Calculated properties

bare Si(100) slab with p(2×2) dimer buckling, Cl atom (bonded to Si of the surface; one of 2 alike) of reacted HfCl4 (split into Cl2Hf (on Si) and 2 × Cl (on Si)), θ = 0.85 nm⁻²
functional: r2SCAN+rVV10
remark: other products may be lower
adsorbate–surface Cl–Si bond length: 2.07 Å
height h above the top non-H atom of the adsorbate-free slab: 1.6 Å

α-cristobalite SiO2(101) with 4.9 single silanols per nm², Cl atom (in C2H6ClSi; bonded to Si; accepting 2 H bonds from O) of the adsorbed product of the step O-H* + SiMe3Cl → O-SiMe2Cl* + CH4, coverage 0.61 per nm²
functional: r2SCAN+rVV10
remark: the product may have lower forms
Cl–Si bond length: 2.11 Å
shortest H···acceptor distance among hydrogen bonds accepted from O: 2.42 Å
height h above the top non-H atom of the adsorbate-free slab: 2.0 Å

amorphous Al2O3 with 7.2 OH per nm², Cl atom (in C3H7Cl2Si; bonded to Si; one of 2 alike) of reacted Si(nPr)Cl3 (split into C3H7Cl2Si (on O) and Cl (with no bond to the surface)), coverage 0.90 per nm²
functional: r2SCAN+rVV10
remark: one small patch, and a learned potential made the glass; the surface is metastable, as it has a lower form; other products may be lower
Cl–Si bond length: 2.05 Å
height h above the top non-H atom of the adsorbate-free slab: 0.6 Å

hydroxylated monoclinic HfO2(-111), with 2.3 terminal OH and 2.3 bridging OH per nm², Cl atom (in C3H7Cl2Si; bonded to Si, and to Hf of the surface; one of 2 alike) of the adsorbed product of the step O-H* + Si(nPr)Cl3 → O-Si(nPr)Cl2* + HCl, coverage 0.76 per nm²
functional: r2SCAN+rVV10
remark: the product may have lower forms
Cl–Si bond length: 2.25 Å
adsorbate–surface Cl–Hf bond length: 2.66 Å
height h above the top non-H atom of the adsorbate-free slab: 0.8 Å

Ru(0001), with a quarter layer of O in hcp hollows (2×2), Cl atom (in Cl2Si; bonded to Si) of reacted SiHCl3 (split into Cl2Si (on O and Ru), H (on Ru) and Cl (on Ru)), coverage 0.99 per nm²
functional: r2SCAN+rVV10
remark: other products may be lower
Cl–Si bond length: 2.05 Å
height h above the top non-H atom of the adsorbate-free slab: 2.7 Å

bare a-InGaZnO4 surface, Cl atom (in Cl2HSi; bonded to Si, and to Zn of the surface) of reacted SiHCl3 (split into Cl2HSi (on O and Zn) and Cl (on Ga)), θ = 0.86 nm⁻²
functional: r2SCAN+rVV10
remark: one small patch, and a learned potential made the glass; other products may be lower
Cl–Si bond length: 2.16 Å
adsorbate–surface Cl–Zn bond length: 2.42 Å
height h above the top non-H atom of the adsorbate-free slab: 0.5 Å

bare NiSi(010), in the setting Pnma, whose b is the shortest axis, Cl atom (bonded to Si, and to Ni of the surface) of intact adsorbed SiMe3Cl, coverage 0.89 per nm²
functional: r2SCAN+rVV10
remark: the thin slab distorts; the surface is metastable, as it has a lower form; at best metastable, as a reacted form is lower
Cl–Si bond length: 2.13 Å
adsorbate–surface Cl–Ni bond length: 2.44 Å
height h above the top non-H atom of the adsorbate-free slab: 2.5 Å